DFT results

- amorphous HfO₂ with 6.7 OH per 100 Å² of surface, reaction FC6H4NH2* → FC6H4NH2 at a full inhibitor layer of FC6H4NH2 (bound by FC6H4NH2 + OH* → C6H5NF* + H2O; 3.3 per nm²), supercell area of 1.19 nm²: transition-state theory on rev-vdW-DF2//r2SCAN+rVV10 (remark: r2SCAN+rVV10 missed its lab check on layers' densities and losses; one patch of a glass that a learned potential made; the saddle may be that of another motion) log10 of the site-normalised net rate (s⁻¹) at 150 °C, parallel reactions not considered 6.0, log10 of the site-normalised net rate (s⁻¹) at 250 °C, parallel reactions not considered 8.3, log10 of the site-normalised net rate (s⁻¹) at 350 °C, parallel reactions not considered 9.8, log10 of the site-normalised net rate (s⁻¹) at 450 °C, parallel reactions not considered 10.6
- pristine (100) surface of TiN, reaction Ru(tmm)(CO)3 → Ru(tmm)(CO)2* + CO* (Ru(tmm)(CO)3 = tricarbonyl(trimethylenemethane)ruthenium) at a full inhibitor layer of methanesulfonic acid (bound by MeSO3H → CH3SO3* + ½ H2; 5.6 per nm²), 10 Pa gas pressure, 1.78 nm² cell: transition-state theory on rev-vdW-DF2//r2SCAN+rVV10 (remark: not checked against measurements; a surface atom is drawn up, over an unknown barrier; from a constrained structure, not a true saddle; its electronic state is in doubt; the final products' energy is unknown; with estimated vibrations) log10 of the site-normalised net rate (s⁻¹) at 150 °C, parallel reactions not considered -72.4, log10 of the site-normalised net rate (s⁻¹) at 250 °C, parallel reactions not considered -59.0, log10 of the site-normalised net rate (s⁻¹) at 350 °C, parallel reactions not considered -49.9
- bare ruthenium(0001), RuO4 adsorbed on a full inhibitor layer of diethyl sulfide (bound by Et2S → C2H5S* + C2H5*; 2.5 per nm²), 10 Pa gas pressure, 1.57 nm² cell: transition-state theory on r2SCAN+rVV10 (remark: not checked against measurements; the adsorbed precursor has a lower state, perhaps behind a barrier; the inhibitors move aside, over an unknown barrier; with estimated vibrations) log10 of the equilibrium fractional coverage by the intact molecule at 250 °C, ignoring reactions 0.0
- amorphous Al2O3 with 7.2 OH per nm², reaction O-H* + MoO2Cl2 → O-MoO2Cl* + HCl at a full inhibitor layer of pinacolborane (bound by HBpin + H* → BC6H12O2* + H2; 2.7 per nm²), 1.11 nm² cell: optB88-vdW//r2SCAN+rVV10 (remark: not checked against measurements; from a constrained structure, not a true saddle; one patch of a glass that a learned potential made; the slab has a lower form) ΔE‡ relative to the separated reactants 0.33 eV, activation energy E_a referenced to the adsorbed state 1.10 eV